crystal; functional; remark; reaction threshold energy from thermochemistry at 0 K [eV]
gas-phase ion-pair formation e⁻ + PCl2(NHMe) → PCl2⁻ + NHMe⁺ (rearranged) + e⁻; B2GP-PLYP-D3(BJ)//ωB97X-D3(BJ); not checked against measurements; 7.70